{"compound": "Hf2N3Y", "space_group": "P-3m1", "method": "PBEsol", "lowest q = 0 optical phonon frequency ν_opt (minus sign if imaginary) [cm⁻¹]": 103.9}
{"compound": "Pb2AuI7", "space_group": "P-1", "method": "PET-OMAD-S (machine-learned potential)", "lowest q = 0 optical phonon frequency ν_opt (minus sign if imaginary) [cm⁻¹]": 25.12}
{"compound": "SrGeF", "space_group": "R-3m", "method": "PBEsol", "lowest q = 0 optical phonon frequency ν_opt (minus sign if imaginary) [cm⁻¹]": 89.48}
{"compound": "Al2AsSb", "space_group": "R-3m", "method": "r2SCAN", "lowest q = 0 optical phonon frequency ν_opt (minus sign if imaginary) [cm⁻¹]": 94.16}